hexagonal silicon(IV) oxide (P6_322) (+2.4% uniaxial strain along [0001], other dimensions held) was studied in Vashishta (force field), where its E_strained − E_unstrained equals 2.185 meV per atom and its applied uniaxial stress (σ > 0 for tension) equals 1.918 GPa. Mg4AuAg2 (R-3m) was studied in SevenNet-0 (machine-learned potential), where its compression modulus equals 54 GPa. Within PBEsol, orthorhombic NaLaSrSSe2 (Cmcm) is found to have a compression modulus of 42 GPa. ZrSnSe4 (C2/m) was studied in LDA (remark: doubtful: it includes the strain energy of another functional's geometry), where its formation energy equals -0.80 eV/atom. CsYLuF7 (Amm2) was studied in SevenNet-0 (machine-learned potential), where its mean atomic volume equals 17.7 A^3/atom. InAlGa2Se6 (Cm) was studied in DD-RSH-CAM+SOC, where its theoretical lowest direct bandgap equals 1.694 eV. Within rVV10, monoclinic Pt2TiS3Se3 (Cm) (-2.25% biaxial strain in the (001) plane, other dimensions held) is found to have a theoretical band-gap energy of 0.40 eV. Within CAM-B3LYP+SOC, tetragonal LuSbSe (I4/mmm) is found to have a mean atomic volume of 24.8 A^3/atom.